Simulation summary

| formula | space group | theory | mean density of states in a window of roughly ±0.4 eV centred on EF [states/eV per atom] |
|---|---|---|---|
| CoGe2 | I4/mcm | vdW-DF3-opt2 | 0.481 |